DFT results

At the harmonic transition-state theory on r2SCAN+rVV10//rev-vdW-DF2 level, the dissociation of adsorbed SiH3CH3 into adsorbed SiH2CH3 and H on Ni/Si-terminated NiSi(010) (b < a < c setting) (remark: the same calculation in rev-vdW-DF2 missed its lab check on barriers; a bond is so stretched that an adsorbate may be little more than its pieces; the barrier may be too low, as DFT didn't follow the whole path) shows a log10 of the reverse rate constant in s⁻¹ at 300 °C, per site at unit coverages of 3.3.

According to r2SCAN+rVV10, a vacuum-separated Hf0.5Zr0.5O2 (001) slab containing 3 cation planes and constructed from the non-centrosymmetric orthorhombic structure (space group Pca2_1) (polar axis c, Hf and Zr in alternate planes, with 1 × (OH⁻ added on the positive face and H⁺ added on the negative face) per 26 Å² cell) (remark: not checked against measurements; the bare film is only metastable) has an energy of reaction of the pristine film with H2O, per charge pair formed on its faces (negative if exothermic) of -3.560 eV.

According to r2SCAN+rVV10//rev-vdW-DF2, the reaction Ni(acac)* → Ni(CH3C(O)CHC(CH2)O)* + H* on Al-terminated Ni2Al3(10-11) (acac: acetylacetonate) (remark: this method puts whole depositions too far uphill) has a ΔE_rxn (species adsorbed separately) of -0.07 eV.

At the HISS level, a defect pair of B at the Si position and C at the Si position (BSi–CSi) in beta-Si3N4 (net spin 2 μB at charge +1 and 1 μB at charge 0, in a metastable form at charge 0) (remark: this method missed its lab check) shows a (+1/0) level relative to the valence band maximum of 1.30 eV and a (+1/0) level's depth below the conduction band minimum of 5.33 eV.

At the DFT (PBEsol) level, the band of the O-H stretch of hydrogen-bonded OH bonded to two Al (the lower in wavenumber of 2 such; one mode per cell) at the reacting site before the step O-SiMe3* + Al2Me6 → O-Al2Me5* + SiMe4 (earlier: SiMe3(NMe2) binds at O-H and loses NMe2 as HNMe2) on hydroxylated α-Al2O3(0001), with 15.3 bridging OH per nm² (1.4 nm² cell) shows a mean bond distance of the stretching bonds of 0.987 Å.

At the r2SCAN meta-GGA level, a defect pair of a C vacancy and interstitial H (V_{C}–H_{i}) in beta-SiC (3C polytype, charge 0, C2v symmetry, atom: the defect's H, with 2 Si as neighbours) shows a Si–H–Si bond angle of 162 °.

At the r2SCAN+rVV10 level, one CH4 molecule in amorphous phase of GeS2 (at one cell's bottleneck, in a ring of 12 Ge and 12 S atoms, centred 2.61 Å from the nearest atom of the undisturbed glass, closest contact H to S 2.55 Å, at the transition state) (remark: a learned potential made the glass) shows a 13th highest harmonic frequency of the guest (host atoms fixed) of 160 cm⁻¹ and a 14th highest harmonic frequency of the guest (host atoms fixed) of 150 cm⁻¹.

At the harmonic transition-state theory on r2SCAN+rVV10//rev-vdW-DF2 level, the dissociation of adsorbed SiH2Cl2 into adsorbed SiHCl2 and H on the Cl-covered, Si-terminated NbSi2(10-12) surface (9.1 Cl nm⁻²) (1.53 nm² cell) (remark: the same calculation in rev-vdW-DF2 missed its lab check on clean surfaces' barriers; the surface itself rearranges; the layer rearranges into a lower form than its reference; an adsorbed state may be short-lived; it may split as it lands; the layer has a lower arrangement that the search missed; counts from the reactant's rearranged layer; the top may be too high, as its layer is in a higher form than the reactant's; the search may have missed a lower arrangement of the layer; may include a further rebuilding of the surface; the barrier may be far too high, as the top wasn't joined to the reactant; no saddle, as the path falls straight to the products) shows a log10 k_f(200 °C) in s⁻¹ of -5.8, a log10 k_f(300 °C) in s⁻¹ of -3.0 and a log10 k_f(400 °C) in s⁻¹ of -1.0.

According to r2SCAN meta-GGA, an In atom (bonded to 6 O; to 5 O without the defect; 2.54 Å from the defect) at an O vacancy (charge +2; the missing O was bonded to 2 In and 1 Ga; nearest metals Ga at 2.3 Å, In at 2.5 Å, In at 2.6 Å, Zn at 2.9 Å and In at 3.1 Å) in amorphous mixed oxide of indium, gallium and zinc in the atomic proportions 3:2:1 (remark: such values missed their lab check, which had only other elements; a learned potential made the glass) has a ¹¹⁵In quadrupolar coupling constant C_Q of 287 MHz and an EFG asymmetry parameter η of 0.14.

According to r2SCAN+rVV10//rev-vdW-DF2, the reaction Al(CH3CH(CH2)CH3)3F* + IrF5* → Al(CH3CH(CH2)CH3)2F* + Ir(CH3CH(CH2)CH3)F5* on Al/Ir-terminated IrAl(110) (remark: the same calculation in rev-vdW-DF2 missed its lab check; a bond is so stretched that an adsorbate may be little more than its pieces; the barrier may be far too high, as the path may not begin at the reactant's lowest pose; the path may not begin at the reactant's pose; only an estimate, as no saddle converged) has an activation barrier from reactants adsorbed at infinite separation of 0.87 eV.

At the r2SCAN meta-GGA level, MoB (I41/amd, tetragonal) (remark: not checked against measurements) shows a ρλ along the a axis at constant λ of 9.22 ×10⁻¹⁶ Ω m², a resistivity–mean free path product for transport along c, constant-λ approximation of 13.9 ×10⁻¹⁶ Ω m² and an orientation-averaged ρ₀λ figure of merit in the constant-mean-free-path approximation of 10.4 ×10⁻¹⁶ Ω m².

According to r2SCAN meta-GGA, Zr impurity in RuTi (Pm-3m, cubic) (rich limits set by the pure elements or spontaneous vacancies, ignoring other compounds) (remark: this method missed its lab check; this route is in doubt) has an equilibrium activation energy Q for diffusion via Ti vacancies in the Ru-rich limit, measured from its lowest-energy site of 4.62 eV and an activation energy for Ti-vacancy-mediated diffusion at equilibrium under Ti-rich conditions, referenced to the most stable site of 6.31 eV.

According to r2SCAN + harmonic transition-state theory, C_{i} diffusion in Mo3Al (Pm-3n, cubic) (remark: not checked against measurements) has a base-10 logarithm of the diffusivity D (m²/s) at 100 °C of -15.3, a base-10 logarithm of the diffusivity D (m²/s) at 400 °C of -11.6, a base-10 logarithm of the diffusivity D (m²/s) at 800 °C of -9.8, an activation energy for diffusion from the Arrhenius slope at 400 °C of 0.63 eV and a common logarithm of the diffusion frequency factor D₀ in m²/s at 400 °C of -6.8.

At the transition-state theory on HSE06-D3(BJ)//r2SCAN+rVV10 level, the etch step *AsH2 + *AsH → *As + AsH3(g) (AsH3 forming from AsH2 and a neighbouring AsH; once the site has reacted with 3 HCl) on clean (110) facet of GaAs (1.35 nm² cell) (remark: not checked against measurements; the initial surface may have a lower form; the products lie above the transition state) shows a log10 of the first-order rate constant (s⁻¹) for crossing the reaction barrier at 25 °C of -14.0, a log10 of the first-order rate constant (s⁻¹) for crossing the reaction barrier at 250 °C of -2.0 and a log10 of the first-order rate constant (s⁻¹) for crossing the reaction barrier at 600 °C of 4.4.

At the PBEsol ΔSCF on r2SCAN+rVV10 geometries level, a surface Hf atom (bonded to 3 O and 3 F, and to Br of the adsorbate; 2.7 Å below the adsorbate-free surface's top heavy atom) beside intact adsorbed HBr on amorphous HfO2 surface with F at an areal density of 6.7 atoms/nm² (coverage 0.84 per nm²) (remark: its lab check passed, but had no case like this; one small patch, and a learned potential made the glass; the surface is metastable, as it has a lower form; its calibration, in a metal, may not carry over; at best metastable, as a reacted form is lower; a bond of the surface opens; less sure for a transition metal in a compound) shows a Hf 4f7/2 binding energy (referenced to the vacuum level of the adsorbate-free surface, calibrated to one measured line) of 22.19 eV.

According to PBEsol ΔSCF on r2SCAN+rVV10 geometries, an F atom (bonded to Hf; one of 2 alike) of intact adsorbed HfF4 on hydroxylated monoclinic ZrO2(-111), with 4.5 bridging OH per nm² (coverage 0.75 per nm²) (remark: its lab check passed, but had no case like this; a bond of the surface opens) has a F 1s binding energy (referenced to the vacuum level of the adsorbate-free surface, calibrated to one measured line) of 689.59 eV.

At the r2SCAN meta-GGA level, an In atom (neighbours O at 2.13, 2.14, 2.14, 2.17 and 2.21 Å; nearest metal In at 3.00 Å; 2.62 Å from the defect) at an O vacancy holding one H (charge 0; as H on metal; the missing O was bonded to 3 In; nearest metals Ga at 2.0 Å, In at 2.3 Å, In at 2.3 Å, In at 2.6 Å and In at 3.7 Å) in amorphous In-Ga-Zn oxide (In:Ga:Zn = 4:1:1) (remark: not checked against measurements; a learned potential made the glass; the structure isn't a minimum in HSE06; it may ionize in a larger cell; this method's Ga and In couplings were 30 to 70% too small in two measured radicals; the isotropic part lacks core polarization; this form is never the stable one in HSE06) shows a ¹¹⁵In isotropic hyperfine coupling constant of 112 MHz, a principal value of A(¹¹⁵In) with the smallest magnitude of 102 MHz, an A_mid(¹¹⁵In) (hyperfine principal value of intermediate magnitude) of 102 MHz and a principal hyperfine parameter A_ii of ¹¹⁵In (largest in magnitude) of 131 MHz.

At the B3LYP-D4/C-PCM level, the first transition state in the aqueous cleavage of the Hf-O bond of Hf(OH)3-OAl(OH)2(H2O) (a cluster model of doped or mixed HfO2) by H3PO4 (3 further explicit waters, etchant at 1 mol/L, a path on which the metal first binds the new group; at this point: Hf-O forms) shows a Hf–O(leaving group) distance of 2.175 Å, an absolute value of the imaginary frequency of 93 cm⁻¹, a hafnium–oxygen separation along the forming bond of 3.101 Å and a ∠(incoming group···central atom–leaving group) of 78 °.

At the r2SCAN+rVV10 level, the reaction Zn-O + H2 → Zn-H + H-O of one molecule with one Zn-O bond in amorphous InGaZnO4 (at one 2.05 Å bond picked for a low transition state, with the attacked Zn bonded to 4 O, and the leaving O to 2 Ga and 2 Zn at angles of 99°, 113° and 126° to the bond) (remark: a learned potential made the glass) shows a calculated Γ-point band gap of the cell before the molecule is introduced of 1.43 eV and a calculated cell bandgap at the Γ point with the molecule adjacent, prior to reaction of 1.51 eV.

According to ωB97M-V/SMD//B3LYP-D4, the aqueous oxidation of the Si-B bond of SiH2(OH)-BH3⁻ (a cluster model of boron-doped silicon) by H2SO5 (3 further explicit waters, etchant at 1 mol/L, its parts already together, multistep oxidation) (remark: this method missed its lab check) has an E_el(reactant complex) − E_el(separated reactants) of -45.6 kJ mol⁻¹, a ΔE_TS1 for H transfer vs. separated reactants of 22.3 kJ mol⁻¹, an electronic energy of the first intermediate relative to the separated reactants (with the bond whole) of -73.5 kJ/mol, a TS2 electronic energy relative to the reactant asymptote, Si-O formation with H transfer of -53.8 kJ mol⁻¹, an electronic energy of the adduct intermediate IM2 with respect to the separated reactants of -66.9 kJ mol⁻¹ and an electronic energy change from the separated reactants to transition state 3 (hydrogen transfer) of -62.4 kJ mol⁻¹.

According to PBE0-D3(BJ)//ωB97X-D3(BJ), gaseous CrO2(OiPr)2 (name: diisopropoxodioxochromium) (remark: not checked against measurements; the double hybrid and the other functionals disagree; the ion is at best metastable) has an adiabatic ionization energy of 9.41 eV.

According to r2SCAN meta-GGA, an O atom (bonded to 3 Ga and 1 Zn; 2.79 Å from the defect) at an O vacancy holding one H (charge +1; as H on metal; the missing O was bonded to 3 Ga and 1 Zn; nearest metals Ga at 1.7 Å, Ga at 2.1 Å, Ga at 2.3 Å, Zn at 2.8 Å and Ga at 3.5 Å) in amorphous gallium zinc oxide with an atomic Ga:Zn ratio of 5:1 (remark: not checked against measurements; a learned potential made the glass; without the cell's charged background, about 0.2 eV higher per unit of positive charge; with the core hole its sign may differ) has an initial-state O 1s core-level shift (CLS) from the mean O binding energy in the defect-free film of 0.40 eV and a change in the atom's initial-state O 1s binding energy on introducing the defect of 0.33 eV.

At the LC-ωPBE-D3(BJ)/SMD//B3LYP-D4 level, the wet-etch step in which H3PO4 in water breaks the Sn-O bond of the SnO2 cluster model Sn(OH)2F-OSn(OH)3 (3 further explicit waters, etchant at 1 mol/L, a path on which the metal first binds the new group) (remark: this method missed its lab check; rough, as its top isn't a saddle; the metal has fewer neighbors than in many solids, so may react far more easily than its film; the metal may hold too few waters; ωB97M-V's barriers on metals are below measured ones; forms with a further bridge, which can be much lower, were left out) shows a free energy of activation ΔG_act (25 °C, max. rise from reactants or any prior minimum) of 58.8 kJ mol⁻¹ and a log₁₀(k_TST/s⁻¹) per bond (25 °C, [etchant] = 1 M) of 2.5.

According to r2SCAN+rVV10//rev-vdW-DF2, the reaction Ni(CH2CHCH2)(Cp)* → Ni(Cp)* + CH2CHCH2* on Ni-terminated δ-Ni2Si(100) (axes b < a < c) precovered with 22.9 Ni per nm² (1.05 nm² cell) (remark: the same calculation in rev-vdW-DF2 missed its lab check on clean surfaces' barriers; the barrier may be too high, as the path starts above the reactants' lowest state; may include the slab's own magnetism; the program warned about an electronic state; no saddle was found on the path) has an apparent barrier along the proposed path, referenced to the gas-phase reactant of -3.69 eV.

At the transition-state theory on r2SCAN+rVV10 level, one HF molecule in borosilicate glass with four B to 15 Si (modelled as Si30B8O72) (at one cell's bottleneck, in a ring of 8 Si, 2 B and 10 O atoms, centred 2.1 Å from the nearest atom of the undisturbed glass, closest contact H to O 1.46 Å) (remark: not checked against measurements; the glass is a bond-switching model; may hold only below about 10^3 Pa; uncertain by an order of magnitude or more; a real film may be far more permeable) shows a log_10 of the 25 °C dilute-gas permeability through that cell, expressed in mol s⁻¹ m⁻¹ Pa⁻¹ of -18.4.

According to optB86b-vdW on r2SCAN geometries, Os at the Si position (OsSi) in NiSi2 (Fm-3m, cubic) (remark: not checked against measurements) has a solution energy of Os relative to bulk Os and bulk Si of 0.71 eV.

At the HISS level, substitutional Al at the Si site near the interface between SiO2 and the polar faces of 4H-SiC (3.2 Å into the 4H-SiC from interface 1, the Si face, (0001), of 4H-SiC against SiO2, at a site bonded to 4 C, Fermi level at the VBM of 4H-SiC, against fcc Al and Si) (remark: one site in one model; a hybrid's energy for a metal is a doubtful reference; not checked against measurements) shows a ΔH_f (q = -1) of 2.43 eV.

At the RPBE//r2SCAN+rVV10 level, the etch step (*O)SiF3 + HF(g) + NH3(g) → *OH + NH3(g) + SiF4(g) (HF breaking the last Si-O back bond, with NH3 as the proton's relay; once the site has reacted with 2 HF) on amorphous SiO2 with 1.4 × 10¹⁴ free OH groups/cm² (at the Si that starts bonded to F at 1.56, F at 1.57, F at 1.58 and O at 1.59 Å, whose 1.59 Å bond breaks, 1.45 nm² cell) (remark: r2SCAN+rVV10 missed its lab check on barriers; a barrierless path may exist; a higher saddle may lie on the way; one patch of a glass that a learned potential made; one site of one small amorphous model; the product is barely a minimum; the saddle covers only a later part of the step; the saddle covers only part of the step; the surface is metastable, as it has a lower form) shows a reverse barrier from the adsorbed products of 0.05 eV.

At the HSE06 hybrid DFT level, a defect pair of Si at the B position and a B vacancy (SiB–VB) in BN (F-43m, cubic) (charge -1, spin 1/2, about Cs symmetry, nucleus: N with 2 B at 1.47 Å and 1 Si at 1.62 Å, 2.64 Å from the atom with the most spin) shows a p contribution to the site's PAW-sphere spin magnetisation of 0.022 electrons.

At the harmonic transition-state theory on optB88-vdW//rev-vdW-DF2 level, the reaction CH3C(CH2)O* → CH3C(CH)O* + H* on W(110) (remark: the same calculation in rev-vdW-DF2 missed its lab check on barriers) shows a log10 k_f(200 °C) in s⁻¹ of 9.4, a log10 k_f(300 °C) in s⁻¹ of 10.1, a log10 k_f(400 °C) in s⁻¹ of 10.6 and a log10 of the reverse rate constant in s⁻¹ at 300 °C, per site at unit coverages of 4.7.

According to ωB97X-D3(BJ), the reactant complex of the gas-phase ligand exchange V(N(CH3)2)4 + AlCl3 → V(N(CH3)2)3Cl + Al(N(CH3)2)Cl2 (doublet) has a d(V–N) for the bond broken by the reaction of 2.06 Å, a MBO(V–N) for the bond broken during the reaction of 0.55, a d(Al–Cl) for the bond broken by the reaction of 2.14 Å, a MBO(Al–Cl) for the bond broken during the reaction of 1.03, a r(V–Cl) for the bond made in the reaction of 3.43 Å and a Mayer bond order (MBO) of the V–Cl bond created during the reaction of 0.12.

According to DFT-LDA, perovskite CaTiO3 with 1 Zn for Ti and 1 O vacancy in 8 formula units (lowest arrangement found, stress-free, space group P1, pseudocubic axes a ≤ b ≤ c) (remark: not checked against measurements; the cell is polar, so this may be a frozen ferroelectric's response; includes local shifts around the defects) has a polarization P from ionic displacements and formal charges of 5.9 μC/cm2.